First-principles data

Q: What does HSE06 (partly with r²SCAN force constants) + T-matrix and Boltzmann transport give for Mg at an interstitial site (Mg_i) in rutile tin(IV) oxide (P4_2/mnm) (defect charge +2, concentration 1e20 cm⁻³, carrier-phonon scattering not included) (remark: the same calculation in r2SCAN missed its lab check on dopants that give free carriers; the defect's scattering is probably a little low)?
A: The κL (⊥ c, 300 K) is 27.4 W/m-K and the κL ∥ c at room temperature is 43.4 W/m-K.

Task: estimate the r2SCAN meta-GGA result for Si diffusion along the coincidence interface of Rh(111) with Si-terminated 3C-SiC(111) (near-coincidence 4:3 cell, rotated through 30°, SiC layer under 0.7% and 0.7% in-plane strain) (remark: this method missed its lab check; an idealized interface).
Answer: sum of migration energy along [-101] and any defect formation energy 2.34 eV, sum of migration energy along [1-21] and any defect formation energy 2.34 eV, minimum activation energy over directions, referenced to bulk diffusion -0.52 eV and minimum Qgb plus segregation energy, relative to lattice diffusion -0.63 eV

Q: What does ωB97M-V/SMD//B3LYP-D4 give for NH3-assisted hydrolysis of the Si–O bond in the SiO2 cluster model Si(OH)F2-OSi(OH)3 in aqueous solution (associative attack at 1 molar etchant, with 3 more water molecules included explicitly) (remark: this method missed its lab check)?
A: The gas-phase electronic energy term in the Gibbs free energy barrier ΔG‡ at 25 °C is 58.9 kJ/mol, the implicit solvation contribution to the free energy barrier at 25 °C is 7.0 kJ/mol, the ZPE contribution to ΔG‡ at 25 °C is -7.3 kJ/mol, the thermal contribution to the activation enthalpy (excluding zero-point energy) at 25 °C is -0.2 kJ/mol and the contribution of the entropy of activation to ΔG‡ at 25 °C (−TΔS‡) is -1.7 kJ/mol.

Task: estimate the rev-vdW-DF2 result for TaCl5(ads) on TaSi2(10-12) with Si termination and a precoverage of 11.8 Si/nm² (A = 1.53 nm²) (remark: a ligand has nearly left the adsorbed molecule).
Answer: q_ads (Bader) -0.55 e, Δφ on adsorption 0.09 eV and wavenumber of the stiffest harmonic adsorbate mode 379 cm⁻¹

Task: estimate the r²SCAN+rVV10//rev-vdW-DF2 result for the reaction MoF2* → MoF* + F* on Mo/Si-terminated tetragonal MoSi2(110) (remark: this method puts whole depositions too far uphill).
Answer: reaction energy for separately adsorbed reactants and products 0.55 eV

Task: estimate the RPBE//rev-vdW-DF2 result for NH2NH_ad on the molybdenum (321) facet already bearing Cp ligands at a surface density of 2.4 nm⁻² (A = 1.67 nm²) (remark: the same calculation in rev-vdW-DF2 missed its lab check on clean surfaces; the layer has a lower arrangement that the search missed).
Answer: ΔEf [NH3(g)/H2(g) reference] 1.32 eV

Task: estimate the r2SCAN meta-GGA result for vanadium diffusion via vacancies in hexagonal titanium carbosilicide (P6_3/mmc) (occupying the Si lattice site, associated with a missing Si atom).
Answer: Bader charge on V at the saddle point -0.07 e, magnetic moment of V at the transition state 1.90 μB, saddle-point relaxation volume 3.0 Å³, closest V-Ti contact in the saddle-point configuration 2.44 Å and closest V-Si contact in the saddle-point configuration 2.52 Å

Q: What does ωB97M-V/SMD//B3LYP-D4 give for the aqueous cleavage of the Si-O bond of Si(OH)F2-OH by two HF (microsolvated by 3 additional H2O, c(preassociated etchant) = 1 mol/L, associative path) (remark: this method missed its lab check)?
A: The Gibbs free energy of the reactant complex relative to the separated reactants at 25 °C is 18.6 kJ/mol, the free energy of TS1 with respect to the isolated reactants at 25 °C (Si–F formation with 2 H transfers) is 39.6 kJ/mol, the ΔG(INT1, adduct) at 25 °C relative to separated reactants is 10.6 kJ/mol, the G_rel of intermediate 2 (adduct, 25 °C, reference: reactants at infinite separation) is 9.3 kJ/mol, the Gibbs free energy change from the isolated reactants to transition state 3 (silicon–oxygen bond scission) at 25 °C is 30.1 kJ/mol and the G(product complex) − G(separated reactants) at 25 °C is -15.3 kJ/mol.

Task: estimate the r2SCAN meta-GGA result for Au at an interstitial site (Au_i) in cubic scandium sesquioxide (Ia-3) (remark: the spin is unsure; a lower state may be missing).
Answer: local magnetic moment on the Au atom in charge state +2, within its PAW sphere 0.39 μB

Q: What does harmonic transition-state theory on optB88-vdW//rev-vdW-DF2 give for the bond scission of adsorbed CHCHCCH(O)CH2CH2CC that gives CCHCCH(O)CH2CH2CC* and H* on iridium (100) (remark: the same calculation in rev-vdW-DF2 missed its lab check on barriers)?
A: The log10 k_fwd (s⁻¹) at 200 °C is 2.8, the log10 k_fwd (s⁻¹) at 300 °C is 4.6, the log10 k_fwd (s⁻¹) at 400 °C is 5.9 and the log10(k_rev/s⁻¹) at 300 °C, per site at unit coverages is 6.7.

Task: estimate the HISS result for the vacancy-vacancy pair (V_O–V_O) in monoclinic hafnium(IV) oxide (on O bonded to 4 Hf at 2.20 Å on average and O bonded to 4 Hf at 2.20 Å on average, magnetization 0 μB per cell at charge -2 and 1 μB per cell at charge -3) (remark: the spin is unsure; a lower electronic state was found; the host also self-traps holes; such values missed their lab check).
Answer: emission FWHM at 0 K for hole capture in charge state -3 0.43 eV

Task: estimate the HSE06 on r²SCAN+rVV10 geometries result for Hf0.5Zr0.5O2 in the centrosymmetric orthorhombic Pbcn structure with yttrium substituting for 3.12% of the cations and hydrogen for 1.56% of the anions (zero pressure, one Zr16Hf15YO63H SQS) (remark: not checked against measurements).
Answer: computed band gap (counting any defect levels) 6.1 eV

Q: What does r²SCAN+rVV10 give for a shorted metal-ferroelectric-metal structure of Pca2_1 ZrO2(001) with Mo(110) as top and bottom electrodes (8 cation planes thick, bcc Mo strained to fit the film, abrupt single-domain model, polarization counted from cubic fluorite, with 1/2 O added for each outermost cation at its top interface) (remark: not checked against measurements)?
A: The ΔΦBn (mean of top and bottom interfaces, up minus down polarization) is 0.02 eV, the net energy change on reversing the polarization from down to up is -0.15 J m-2 and the top-contact voltage for zero energy difference between opposite polarizations, to linear order is 0.14 V.

Q: What does r2SCAN meta-GGA give for an O atom (neighbours Ga at 1.85 Å (which has 4 O), Ga at 1.86 Å (4 O), Zn at 2.03 Å (4 O); 3.43 Å from the defect) at an O vacancy (charge 0; the missing O was bonded to 1 In, 1 Ga and 1 Zn; nearest metals In at 1.3 Å, Ga at 1.7 Å, Zn at 3.2 Å, In at 3.4 Å and Zn at 3.5 Å) in amorphous In-Ga-Zn oxide (In:Ga:Zn = 1:2:1) (remark: such values missed their lab check; a learned potential made the glass; includes a lasting rearrangement of the glass)?
A: The C_Q(¹⁷O) is 5.38 MHz and the ηQ is 0.49.

Task: estimate the PBEsol on r²SCAN geometries result for interstitial Co at the intrinsic stacking fault on (111) in cubic germanium (Fd-3m) (net charge +1 e) (remark: not checked against measurements).
Answer: segregation energy for the most stable site in the planar fault, with negative values meaning binding -0.312 eV

Task: estimate the PBEsol on r²SCAN+rVV10 geometries result for a free-standing (101) film of 8 cation layers cut from polar orthorhombic (Pca21) Hf0.5Zr0.5O2 (polar axis c, Hf and Zr in alternate planes, with 2 H2O taken up on each face per 37 Å² cell) (remark: not checked against measurements; it may have no barrier to the lower form; sensitive to the arrangement of H; only metastable).
Answer: ΔE_vac (P+ surface minus P− surface) -1.83 eV

Q: What does RPBE//rev-vdW-DF2 give for the reaction Si2H6* → SiH3SiH2* + H* on Si-terminated MnP-type RhSi(011) (axes b < a < c) precovered with 4.4 PF3 per nm² (A = 1.58 nm²) (remark: not checked against measurements; an adsorbed state may be short-lived)?
A: The reaction energy for separately adsorbed reactants and products is 0.51 eV.

Task: estimate the rev-vdW-DF2 result for the reaction C2H2* → 2 CH* on Al-terminated Ni2Al3(10-11) (remark: not checked against measurements).
Answer: reaction energy for separately adsorbed reactants and products -1.43 eV

Task: estimate the DFT (PBEsol) result for cubic gallium(III) antimonide (F-43m) (uniaxial strain ⊥ (111), zero transverse strain) (remark: not checked against measurements).
Answer: theoretical strength σth without Poisson contraction (uniaxial strain, first Cauchy stress peak) 9.55 GPa and engineering tensile strain at peak stress 16.5 %

Q: What does r²SCAN+rVV10 give for a wurtzite-type Al0.67Sc0.33N(0001) capacitor with Ti-terminated TiN(111) electrodes at zero bias (8 cation planes thick, ordered alloy with zigzag chains of the rarer cation, rock-salt TiN strained to fit the film, abrupt single-domain model, with 1/3 N removed and 1/3 O added for each outermost cation at its top interface, polarized away from the top interface) (remark: not checked against measurements; the electrode is strained by up to 5.6%)?
A: The normal component of the zero-field polarization for the geometry of the film's central layers, measured from the centrosymmetric layered hexagonal structure is 113.8 μC cm⁻², the D-field in the middle of the film is 117.8 μC cm⁻² and the out-of-plane strain εzz in the middle of the film (vs. bulk at the same in-plane lattice constants) is 0.9 %.

Task: estimate the LAK on r²SCAN geometries result for an O atom (bonded to 2 In and 1 Ga; to 2 In, 1 Ga and 1 Zn without the defect; 3.07 Å from the defect) at interstitial H (charge -1; as H on metal; nearest metals Zn at 1.7 Å, Zn at 1.7 Å, In at 3.2 Å, In at 3.2 Å and Zn at 3.5 Å) in amorphous indium gallium zinc oxide with an atomic ratio of In:Ga:Zn = 2:1:2 (remark: such values missed their lab check; a learned potential made the glass; usually not the lowest form at this charge).
Answer: C_Q(¹⁷O) 2.19 MHz

Task: estimate the r2SCAN meta-GGA result for interstitial Na in Ta2N (P-31m) (remark: not checked against measurements).
Answer: Na defect formation energy (reference: elemental bulk Na) 8.72 eV

Task: estimate the HSE06 hybrid DFT result for O interstitial defect in the vicinity of the monoclinic ZrO2(001)/a-SiO2 interface (3.6 Å into the monoclinic ZrO2 from interface 1, bonded to 1 O + 3 Zr at charge +2, bonded to 3 Zr at charge -2, Fermi level at the VBM of monoclinic ZrO2, against O2 molecules) (remark: one site in one model; the defect moves or rebonds away from this site; not checked against measurements).
Answer: E_form(q = 0) 1.54 eV

Q: What does HSE06 hybrid DFT give for the Ca-C pair (Ca_Al–C_Al) in corundum (aluminum(III) oxide) (charge -1, spin 1/2, about C1 symmetry, nucleus: O with 1 C at 1.34 Å, 2 Al at 1.89 to 2.10 Å and 1 Ca at 2.11 Å, 1.34 Å from the atom with the most spin)?
A: The site-projected net spin of p character (PAW sphere) is 0.046 electrons.